Computed values

V_O in a-In-Sn-Zn-O (In:Sn:Zn = 3:1:2), site mean | r2SCAN + transition-state theory (remark: a learned potential made the glass; not checked against measurements) | order of magnitude (log10) of the per-second rate of the vacancy's lowest-barrier move at 100 °C, charge state +2 4.4